First-principles data

Ga₂Si₄O₁₁ (space group #2) by r²SCAN+rVV10 -> density 3.13 g/cm³, energy above competing phases 84 meV/atom, cohesive energy 6.04 eV/atom
Mn₅P₂Se₂ (space group #186) by r²SCAN+rVV10 -> energy of formation -0.69 eV/atom
Co4NiPt (space group Amm2) by r²SCAN -> largest atomic moment 2.01 μB, magnetisation 1.42 T, size of the spin polarisation at Fermi level 51 %, lead of parallel spins over the best other order 130.2 meV per magnetic atom
LaMgPd (space group #189) by r²SCAN+rVV10 -> energy of formation -0.64 eV/atom
V₃Se₇ (space group #12) by GGA-PBE -> energy of formation -0.61 eV/atom
CaIr₄CdB₄ (space group #22) by r²SCAN -> bulk modulus 192 GPa
Sr2FeMoO6 (space group I4/m) by r²SCAN -> energy of formation -2.60 eV/atom
Rb2TlCrF6 (space group Fm-3m) by r²SCAN+U -> volume 18.4 Å³/atom
Sr2CuFeO3S (space group P4/nmm) by r²SCAN -> net moment 0.00 μB/atom
CoCu2Be2 (space group I4/mmm) by GGA-PBE -> energy of formation -0.21 eV/atom
NaNiBO3 (space group P213) by r²SCAN+U -> volume 11.2 Å³/atom
ThCoAl₂ (space group #63) by r²SCAN -> volume 18.5 Å³/atom
Cu2ZnGeSe4 (space group I-4) by r²SCAN+rVV10 -> net moment 0.00 μB/atom
Sc₆Fe₁₄Co₈Al (space group #225) by r²SCAN -> net moment 1.55 μB/atom
W8B6C5 (space group R-3m) by r²SCAN -> density 13.99 g/cm³, energy above competing phases 27 meV/atom, cohesive energy 7.56 eV/atom, states at Fermi level 0.13 per eV per atom
Mn₃P₂ (manganese(II) phosphide) (space group #132) by r²SCAN+rVV10 -> net moment 0.00 μB/atom
AlTaO₄ (aluminum tantalate) (space group #14) by r²SCAN -> density 7.27 g/cm³, energy above competing phases 64 meV/atom, cohesive energy 6.96 eV/atom; vs measured: AlTaO4 (alumotantite, Pbcn): density = 7.47 g/cm³
NaNpO₃ (space group #204) by r²SCAN -> volume 14.1 Å³/atom
BaLaScO4 (space group P21) by r²SCAN -> net moment 0.00 μB/atom
MgPtTeO₆ (space group #149) by r²SCAN+rVV10 -> bulk modulus 70 GPa
PrNiTeO₆ (space group #14) by r²SCAN -> volume 12.8 Å³/atom
RbLiAu₂Te₂ (space group #67) by HSE06 with spin-orbit coupling -> excess of the least direct gap over the band gap by HSE06 with spin-orbit coupling 0.04 eV, narrowing of HSE06's band gap by spin-orbit coupling 0.04 eV
CeB₂C₂ (space group #127) by r²SCAN -> bulk modulus 153 GPa
Ba4CeMn3O12 (space group R-3m) by a test of r²SCAN+U's magnetic order (no splitting calculated) -> mean altermagnetic splitting in HSE06 0.000 eV